DFT results

We ran harmonic transition-state theory on RPBE//rev-vdW-DF2 on the reaction CH2CH* → CH2* + CH* on Al-terminated Al3Ta(110) and found that its log10 of the forward rate constant in s⁻¹ (200 °C) is -2.6, its log10 of the forward rate constant in s⁻¹ (300 °C) is 0.0, its log10 of the forward rate constant in s⁻¹ (400 °C) is 1.9 and its log10 of the backward rate constant in s⁻¹ (300 °C, per site at unit coverages) is 1.9.